Simulation summary

Q: What does r2SCAN meta-GGA give for SrCrIn₅ (#123)?
A: The magnetisation μ0M is 0.23 T and the spin polarization at the Fermi level is -1 %.

Q: What does r2SCAN meta-GGA give for ScFeGe (#129) (remark: metallic, and in good metals electrons carry most of the heat)?
A: The B/G ratio is 1.65, the longitudinal sound velocity is 5.79 km/s, the sound velocity vT (shear mode) is 3.35 km/s, the Debye-averaged speed of sound is 3.72 km/s, the TD is 434 K and the κL,min is 1.1 W m⁻¹ K⁻¹.

Task: estimate the HSE06 hybrid DFT result for LaCu₂AlS₄ (#23).
Answer: computed band gap 1.26 eV

Task: estimate the r2SCAN meta-GGA result for Li₂NpS₃ (#12).
Answer: effective mass of electrons at an angle of 4° to the crystallographic a axis 37 mₑ and electron m* (∥ b) 41 mₑ

Task: estimate the r2SCAN meta-GGA result for ZrAu4Ga2 (R-3m).
Answer: DOS(EF) (with SOC) 0.47 per eV per atom

Q: What does r2SCAN meta-GGA give for WRu₄Ga₃ (#166)?
A: The bulk elastic modulus is 252 GPa.

Q: What does r2SCAN+rVV10 give for Sn₃SeS₂ (#164)?
A: The 400–700 nm absorption cross section per volume of a sphere in water in the small-particle limit is 8.0 μm²/μm³ and the 700–1350 nm absorption cross section per volume of a sphere in water in the small-particle limit is 2.4 μm²/μm³.

Q: What does r2SCAN meta-GGA give for LaNiZn (#12)?
A: The colour parameter L* is 78, the a* (CIELAB colour) is 5, the CIELAB b* is 2 and the C* is 5.

Q: What does r2SCAN meta-GGA give for PtInBi (#216)?
A: The Pt 5d orbital occupancy per atom is 9.1, the Pt 5d-band center vs. EF (occupied states) is -3.65 eV, the In 5s orbital occupancy per atom is 1.3, the In 5s-band center vs. EF (occupied states) is -5.75 eV, the In 5p orbital occupancy per atom is 1.8 and the Bi 6s orbital occupancy per atom is 1.7.

Task: estimate the r2SCAN meta-GGA result for Ti₂AuAl (#123).
Answer: imaginary part of the interband dielectric function at 3 eV 13 and imaginary part of the interband dielectric function at 5 eV 8.0

Task: estimate the r2SCAN meta-GGA result for HfTa₅ (#65).
Answer: Hf 5d orbital occupancy per atom 3.1, Hf 5d-band center vs. EF (occupied states) -1.73 eV, Ta 5d orbital occupancy per atom 4.0 and Ta 5d-band center vs. EF (occupied states) -1.64 eV

Q: What does r2SCAN meta-GGA give for ilmenite-type ZnSnO3 (R-3)?
A: The bulk elastic modulus is 170 GPa.